Simulation summary

compound & case & method & remark & binding energy to the surface (negative if bound) [eV] \\
\hline
acetic acid adsorbed on amorphous SiO2 with 4.1 F per nm² & coverage 0.69 per nm², intact & RPBE-D3//r2SCAN+rVV10 & not checked against measurements; one small patch, and a learned potential made the glass; the surface is metastable, as it has a lower form & -0.39 \\
GaCl3 adsorbed at the hydroxylated (001) surface of anatase TiO2, with a terminal OH density of 4.7 nm⁻² & coverage 0.78 per nm², intact & HSE06-D3//r2SCAN+rVV10 & not checked against measurements; the real surface's reconstruction is left out; counts from the monomer, though the vapour can be largely dimers & -1.89 \\